Q: What does DFT (PBE) give for AlSn (space group Pm-3m) (remark: doubtful)?
A: The E − E(C2/m) is 42.89 meV per atom.

Task: estimate the DFT-LDA result for the hafnium zirconium oxide HfZrO4 (space group No. 14) (remark: doubtful: it includes the strain energy of another functional's geometry).
Answer: E − E(C2/m) 11.82 meV per atom

Q: What does PBE+D3(BJ)+SOC give for Sb2 Se1 Te2 (space group No. 160) (remark: doubtful: it includes the strain energy of another functional's geometry)?
A: The E − E(C2/m) is -15.19 meV per atom.

Task: estimate the PET-MAD-S 1.6 (machine-learned potential) result for Se (space group Pbam) (remark: doubtful: it includes the strain energy of another functional's geometry).
Answer: E − E(C2/m) -52.02 meV per atom

Q: What does SevenNet-l3i5 (machine-learned potential) give for MgZnO2 (space group P3m1)?
A: The E − E(C2/m) is -35.04 meV per atom.

Task: estimate the revTPSS result for the zirconium titanium nitride ZrTiN2 (space group No. 166) (remark: doubtful: it includes the strain energy of another functional's geometry).
Answer: E − E(C2/m) -9.74 meV per atom

Task: estimate the rVV10 result for Te (space group No. 152) (remark: doubtful).
Answer: E − E(C2/m) -40.72 meV per atom

Task: estimate the rSCAN result for the scandium gallium oxide ScGaO3 (space group No. 62) (remark: doubtful: it includes the strain energy of another functional's geometry).
Answer: E − E(C2/m) -40.69 meV per atom

Task: estimate the DFT (PBE) result for CdSnO3 (space group Pnma).
Answer: E − E(C2/m) -45.32 meV per atom

Q: What does DFT (PBEsol) give for the tungsten phosphide WP2 (space group No. 205) (remark: doubtful: it includes the strain energy of another functional's geometry)?
A: The E − E(C2/m) is 830.5 meV per atom.

Q: What does LAK give for MgAg2 (space group P63/mmc) (remark: doubtful: it includes the strain energy of another functional's geometry)?
A: The E − E(C2/m) is 85.86 meV per atom.

Q: What does MACE-MPA-0 (machine-learned potential) give for ilmenite-type ZnSiO3?
A: The E − E(C2/m) is -69.90 meV per atom.

Task: estimate the MS2 result for the gallium oxide Ga2O3 (space group No. 160) (remark: doubtful: it includes the strain energy of another functional's geometry).
Answer: E − E(C2/m) 63.70 meV per atom

Q: What does r2SCAN+rVV10 give for TaTe2 (space group P63/mmc) (remark: doubtful: it includes the strain energy of another functional's geometry)?
A: The E − E(C2/m) is 34.59 meV per atom.

Task: estimate the DFT (PBEsol) result for SrTaNO2 (space group Ama2).
Answer: E − E(C2/m) -20.18 meV per atom

Task: estimate the MACE-MPA-0 (machine-learned potential) result for the tin silicide SnSi2 (space group No. 225).
Answer: E − E(C2/m) 638.2 meV per atom